First-principles data

1. Ge1 Pd1 Se3 (C2/m, monoclinic): r²SCAN+rVV10 root-mean-square displacement of Pd along one axis at 0 K 0.040 Å, root-mean-square displacement of Ge along one axis at 0 K 0.043 Å, root-mean-square displacement of Se along one axis at 0 K 0.045 Å
2. Cu1 P1 Pt1 S2 (Cmc21, orthorhombic): r²SCAN root-mean-square displacement of Cu along one axis at 0 K 0.048 Å, root-mean-square displacement of Pt along one axis at 0 K 0.027 Å, root-mean-square displacement of P along one axis at 0 K 0.041 Å, root-mean-square displacement of S along one axis at 0 K 0.045 Å
3. Lu2MnS4 (Fd-3m): r²SCAN root-mean-square displacement of Lu along one axis at 0 K 0.035 Å, root-mean-square displacement of Mn along one axis at 0 K 0.048 Å, root-mean-square displacement of S along one axis at 0 K 0.051 Å
4. chalcopyrite AgAlSe2 (I-42d, tetragonal): r²SCAN root-mean-square displacement of Ag along one axis at 0 K 0.055 Å, root-mean-square displacement of Al along one axis at 0 K 0.053 Å, root-mean-square displacement of Se along one axis at 0 K 0.045 Å
5. Sc2 Se3 (C2/c, monoclinic): r²SCAN root-mean-square displacement of Sc along one axis at 0 K 0.048 Å, root-mean-square displacement of Se along one axis at 0 K 0.043 Å
6. Sr6CaHf(BO3)6 (R-3): r²SCAN root-mean-square displacement of Sr along one axis at 0 K 0.042 Å, root-mean-square displacement of Ca along one axis at 0 K 0.047 Å, root-mean-square displacement of Hf along one axis at 0 K 0.029 Å, root-mean-square displacement of B along one axis at 0 K 0.053 Å, root-mean-square displacement of O along one axis at 0 K 0.061 Å
7. Mn3Fe2Ge3 (P63/mcm): r²SCAN root-mean-square displacement of Mn along one axis at 0 K 0.046 Å, root-mean-square displacement of Fe along one axis at 0 K 0.041 Å, root-mean-square displacement of Ge along one axis at 0 K 0.039 Å
8. HgBeTe2 (Pna21): r²SCAN+rVV10 root-mean-square displacement of Hg along one axis at 0 K 0.043 Å, root-mean-square displacement of Be along one axis at 0 K 0.072 Å, root-mean-square displacement of Te along one axis at 0 K 0.039 Å
9. La2O (P4/mmm): r²SCAN root-mean-square displacement of La along one axis at 0 K 0.040 Å, root-mean-square displacement of O along one axis at 0 K 0.065 Å
10. Ge1 O8 Sr6 (Fm-3m, cubic): r²SCAN root-mean-square displacement of Sr along one axis at 0 K 0.040 Å, root-mean-square displacement of Ge along one axis at 0 K 0.036 Å, root-mean-square displacement of O along one axis at 0 K 0.058 Å
11. Ba1 F1 N1 Sr1 (R3m, rhombohedral): r²SCAN root-mean-square displacement of Ba along one axis at 0 K 0.038 Å, root-mean-square displacement of Sr along one axis at 0 K 0.042 Å, root-mean-square displacement of N along one axis at 0 K 0.066 Å, root-mean-square displacement of F along one axis at 0 K 0.077 Å
12. Ga1 Mg1 Mn2 O6 (P1, triclinic): r²SCAN+U root-mean-square displacement of Mg along one axis at 0 K 0.049 Å, root-mean-square displacement of Mn along one axis at 0 K 0.035 Å, root-mean-square displacement of Ga along one axis at 0 K 0.036 Å, root-mean-square displacement of O along one axis at 0 K 0.052 Å
13. Cl6 Cs2 Na1 Tb1 (Fm-3m, cubic): r²SCAN+rVV10 root-mean-square displacement of Cs along one axis at 0 K 0.054 Å, root-mean-square displacement of Na along one axis at 0 K 0.067 Å, root-mean-square displacement of Tb along one axis at 0 K 0.037 Å, root-mean-square displacement of Cl along one axis at 0 K 0.072 Å
14. I3 La1 (Cmcm, orthorhombic): r²SCAN+rVV10 root-mean-square displacement of La along one axis at 0 K 0.040 Å, root-mean-square displacement of I along one axis at 0 K 0.044 Å
15. Ir1 P1 S1 (P213, cubic): r²SCAN root-mean-square displacement of Ir along one axis at 0 K 0.024 Å, root-mean-square displacement of P along one axis at 0 K 0.039 Å, root-mean-square displacement of S along one axis at 0 K 0.040 Å
16. Mg3 Mo1 O6 (R3, rhombohedral): r²SCAN root-mean-square displacement of Mg along one axis at 0 K 0.051 Å, root-mean-square displacement of Mo along one axis at 0 K 0.031 Å, root-mean-square displacement of O along one axis at 0 K 0.054 Å
17. FeSi64 (P-43m): r²SCAN root-mean-square displacement of Fe along one axis at 0 K 0.047 Å, root-mean-square displacement of Si along one axis at 0 K 0.048 Å
18. AlCr5S8 (F-43m): r²SCAN root-mean-square displacement of Al along one axis at 0 K 0.050 Å, root-mean-square displacement of Cr along one axis at 0 K 0.043 Å, root-mean-square displacement of S along one axis at 0 K 0.048 Å
19. wurtzite-stannite Cu2ZnSnS4: r²SCAN root-mean-square displacement of Cu along one axis at 0 K 0.053 Å, root-mean-square displacement of Zn along one axis at 0 K 0.048 Å, root-mean-square displacement of Sn along one axis at 0 K 0.038 Å, root-mean-square displacement of S along one axis at 0 K 0.050 Å
20. Ba4Mn3TiO12 (R-3m): r²SCAN+U root-mean-square displacement of Ba along one axis at 0 K 0.035 Å, root-mean-square displacement of Mn along one axis at 0 K 0.035 Å, root-mean-square displacement of Ti along one axis at 0 K 0.040 Å, root-mean-square displacement of O along one axis at 0 K 0.056 Å
21. Cl1 Mo1 O4 Tm1 (C2/m, monoclinic): r²SCAN root-mean-square displacement of Tm along one axis at 0 K 0.033 Å, root-mean-square displacement of Mo along one axis at 0 K 0.035 Å, root-mean-square displacement of O along one axis at 0 K 0.065 Å, root-mean-square displacement of Cl along one axis at 0 K 0.060 Å
22. Ag1 O3 Ta1 (R3c, rhombohedral): r²SCAN root-mean-square displacement of Ag along one axis at 0 K 0.045 Å, root-mean-square displacement of Ta along one axis at 0 K 0.029 Å, root-mean-square displacement of O along one axis at 0 K 0.060 Å
23. spinel Co2FeS4: r²SCAN root-mean-square displacement of Co along one axis at 0 K 0.037 Å, root-mean-square displacement of Fe along one axis at 0 K 0.043 Å, root-mean-square displacement of S along one axis at 0 K 0.046 Å
24. Br1 Cs1 F1 (I4/mmm, tetragonal): r²SCAN+rVV10 root-mean-square displacement of Cs along one axis at 0 K 0.049 Å, root-mean-square displacement of Br along one axis at 0 K 0.054 Å, root-mean-square displacement of F along one axis at 0 K 0.078 Å
25. Zn4TeSe3 (R3m): r²SCAN+rVV10 root-mean-square displacement of Zn along one axis at 0 K 0.049 Å, root-mean-square displacement of Te along one axis at 0 K 0.039 Å, root-mean-square displacement of Se along one axis at 0 K 0.042 Å
26. Bi2 I1 O4 Y1 (P4/mmm, tetragonal): r²SCAN root-mean-square displacement of Y along one axis at 0 K 0.037 Å, root-mean-square displacement of Bi along one axis at 0 K 0.030 Å, root-mean-square displacement of O along one axis at 0 K 0.057 Å, root-mean-square displacement of I along one axis at 0 K 0.044 Å
27. C1 Ga1 Sc3 (Pm-3m, cubic): r²SCAN root-mean-square displacement of Sc along one axis at 0 K 0.046 Å, root-mean-square displacement of Ga along one axis at 0 K 0.045 Å, root-mean-square displacement of C along one axis at 0 K 0.054 Å
28. ordered In0.875Ga0.125P (F-43m, cubic): r²SCAN+rVV10 root-mean-square displacement of In along one axis at 0 K 0.041 Å, root-mean-square displacement of Ga along one axis at 0 K 0.044 Å, root-mean-square displacement of P along one axis at 0 K 0.049 Å
29. ordered CoGa0.75Al0.25 (P4/mmm, tetragonal): r²SCAN root-mean-square displacement of Co along one axis at 0 K 0.039 Å, root-mean-square displacement of Ga along one axis at 0 K 0.037 Å, root-mean-square displacement of Al along one axis at 0 K 0.046 Å
30. Al1 O3 Sm1 (Pnma, orthorhombic): r²SCAN root-mean-square displacement of Sm along one axis at 0 K 0.031 Å, root-mean-square displacement of Al along one axis at 0 K 0.041 Å, root-mean-square displacement of O along one axis at 0 K 0.052 Å
31. Ba1 Mg2 O7 Si2 (C2/c, monoclinic): r²SCAN root-mean-square displacement of Ba along one axis at 0 K 0.039 Å, root-mean-square displacement of Mg along one axis at 0 K 0.052 Å, root-mean-square displacement of Si along one axis at 0 K 0.042 Å, root-mean-square displacement of O along one axis at 0 K 0.059 Å
32. Ag1 Al1 Cr4 Se8 (F-43m, cubic): r²SCAN root-mean-square displacement of Ag along one axis at 0 K 0.044 Å, root-mean-square displacement of Al along one axis at 0 K 0.051 Å, root-mean-square displacement of Cr along one axis at 0 K 0.043 Å, root-mean-square displacement of Se along one axis at 0 K 0.040 Å